Simulation summary

HSE06 hybrid DFT predicts that Cu<sub>5</sub>AlP (P4/mmm) has an electronic density of states near the Fermi level (within about 0.4 eV) of 0.234 states/eV per atom. r2SCAN meta-GGA predicts that MgY<sub>2</sub>ZnCd<sub>3</sub> (Cm) has an electronic density of states near the Fermi level (within about 0.4 eV) of 0.570 states/eV per atom, a Voigt–Reuss–Hill shear modulus of 26.97 GPa, a modulus of elasticity (Hill average) of 70.64 GPa, an energy relative to the composition-weighted average of MgY<sub>2</sub>Zn<sub>4</sub> and MgY<sub>2</sub>Cd<sub>4</sub> in their C2/m forms of 6.132 meV/atom, a Poisson's ratio (Hill) of 0.310 and a polycrystalline longitudinal sound velocity of 3.973 km/s. r2SCAN meta-GGA gives WTi<sub>2</sub>VC<sub>4</sub>(010) (C2/m) (6.0 Å film) an E<sub>vac</sub> − E<sub>F</sub> of 4.08 eV. HSE06 hybrid DFT predicts that Sr<sub>2</sub>PdCuAs<sub>2</sub>(11-20) (P-6m2) (8.4 Å film) has a theoretical E<sub>g</sub> of 0.00 eV. HSE06 hybrid DFT predicts that a cobalt atom occupying an aluminum lattice site (site 5 of 7) in WAl<sub>4</sub> (P1) (1 in 24) has an electronic density of states near the Fermi level (within about 0.4 eV) of 0.227 states/eV per atom. r2SCAN meta-GGA gives the (311) surface of VCo3 (Pm-3m) (5.2 Å film) (remark: doubtful: the reference from which the result counts may be unsound) a surface formation energy of 2.67 J m⁻². SevenNet-0 (machine-learned potential) predicts that Ca<sub>3</sub>Ga<sub>2</sub>O<sub>6</sub> (I4/mmm) has an elastic tensor component C<sub>44</sub> of 51.01 GPa and a Poisson's ratio (Hill) of 0.371. DFT-LDA gives In<sub>2</sub>AlN<sub>3</sub>(100) (I-4m2) (5.1 Å film) a theoretical lowest direct band-gap energy E<sub>dir</sub> of 0.535 eV. HISS predicts that Hf<sub>4</sub>MnRh<sub>3</sub> (P4/mmm) has an electronic density of states near the Fermi level (within about 0.4 eV) of 0.428 states/eV per atom. r2SCAN+D3(BJ) gives a 2D sheet of ordered In<sub>0.75</sub>Ga<sub>0.25</sub>Se (Pm) (1 layer) (remark: doubtful) a harmonic mean of the directional hole effective masses of 5.512 m₀. DFT-LDA predicts that MnIr<sub>3</sub>(11-20) (P-6m2) (6.7 Å film) (remark: doubtful) has an E<sub>vac</sub> − E<sub>F</sub> of 4.64 eV. GGA-PBEsol gives a neutral Hf vacancy in HfZr3N (Pm-3m) (40-atom cell) an electronic density of states near the Fermi level (within about 0.4 eV) of 0.827 states/eV per atom. TM gives La substituting for Y (next to 3 As and 3 Te) in Y3AsTe2 (P-3m1) (1 in 12) an electronic density of states near the Fermi level (within about 0.4 eV) of 0.495 states/eV per atom. r2SCAN meta-GGA gives ordered GaP<sub>0.5</sub>As<sub>0.5</sub>(0001) (R-3m) (13.0 Å film) a surface formation energy of 1.51 J m⁻². BLYP gives Sc7NiI12 (R-3) a theoretical largest gap near E<sub>F</sub> of 0.388 eV and a theoretical highest occupied to lowest unoccupied eigenvalue gap of 0.143 eV. HSE06 hybrid DFT predicts that a copper atom occupying a magnesium lattice site in inverse spinel magnesium indium oxide (Imma) (1 in 4) (remark: doubtful: the result may owe much to the strain of another method's geometry) has a theoretical largest gap near E<sub>F</sub> of 1.872 eV and a theoretical highest occupied to lowest unoccupied eigenvalue gap of 1.872 eV. DFT-LDA gives CaMgSb (I4/mmm) an electronic density of states near the Fermi level (within about 0.2 eV) of 0.257 states/eV per atom. HSE03 predicts that MoCo<sub>2</sub>Cu (I4/mmm) has a Debye temperature from elastic constants of 480.4 K. HSE06 hybrid DFT gives SrMg<sub>2</sub>As<sub>2</sub>(11-20) (P-3m1) (4.4 Å film) a VBM depth below vacuum of 4.70 eV. PET-OMat-S (machine-learned potential) gives W4Ta7Mo5 (P-43m) a ΔH<sub>f</sub> of -0.13 eV atom⁻¹. PET-OMat-S (machine-learned potential) predicts that a gallium atom occupying a zinc lattice site in Y<sub>3</sub>ZnN (Pnma) (1 in 8) has a substitution energy of -0.70 eV. GGA-PBEsol predicts that a neutral missing zinc atom (next to 4 Pd and 4 Zn) in TiPdZn<sub>2</sub> (F-43m) (32-atom cell, from the pure elements) has a ΔE<sub>f</sub> of 2.19 eV. DFT-LDA predicts that Fe<sub>2</sub>S<sub>3</sub>N (Pm) has a magnetic moment of 0.13 μB per atom. optB86b-vdW gives a (001) thin film of La<sub>3</sub>Pt<sub>3</sub>P<sub>2</sub> (about 8 Å thick (on the ordered crystal's own axes), with Ag for the outermost Pt) an electronic density of states near the Fermi level (within about 0.2 eV) of 0.671 states/eV per atom.